the (001) AlSr₂O₄ surface in I4/mmm (d_slab = 12.4 Å) was studied in HISS, where its computed band gap equals 0.0 eV. Within PBEsol+SOC, the (110) CdBa₂ surface in I4/mmm (d_slab = 11.9 Å) is found to have a computed band gap of 0.0 eV. The (11-20) surface of Ti2TaNbC3 in R3m (7.7 Å film) was studied in BLYP, where its computed band gap equals 0.0 eV. the (100) SnPd₅ surface in C2/m (d_slab = 4.1 Å) was studied in HSEsol, where its computed band gap equals 0.0 eV.